Computed values

Within r²SCAN, Mg5In4Bi in P4/mmm is found to have a wavelength at the reflectance minimum of 480 nm and a dip reflectance of 74 %.